Computed values

Si: silicon with 2 B added and 3 Si removed, in charge state −2, structure 5d238f / PBEsol / E − E_initial: -0.11 eV